{"formula": "β-gallium(III) oxide", "sg": "C2/m, No. 12", "case": "Cr_Ga, charge state +3, at the Ga site coordinated by 4 O at 1.84–1.87 Å", "xc": "r2SCAN", "remark": "such values missed their lab check, which had only other elements", "initial-state Ga 2p BE shift vs. the perfect crystal (avg. of 2 atoms, 3.1 Å from defect center) [eV]": 1.45, "ΔE_B(Ga 2p) w.r.t. perfect bulk (initial-state approx., 1 atom, 3.4 Å from defect center) [eV]": 1.05, "initial-state Ga 2p BE shift vs. the perfect crystal (avg. of 2 atoms, 3.5 Å from defect center) [eV]": 1.24, "ΔE_B(Ga 2p) w.r.t. perfect bulk (initial-state approx., 1 atom, 3.6 Å from defect center) [eV]": 1.13}